- TaLaBa₂O₆ in C2/m, no. 12: r2SCAN meta-GGA length of lattice vector a 10.53 angstrom, b 6.094 angstrom, lattice parameter c 6.169 angstrom, interaxial angle β in the conventional cell 125.1 degrees